DFT results

Ca4Ir2PdPtN4 (Fmmm) was studied in DFT (LDA) (remark: doubtful: it includes the strain energy of another functional's geometry), where its mixing enthalpy with respect to Pmmm Ca2IrPtN2 and Pmmm Ca2IrPdN2 equals -1.056 meV per atom.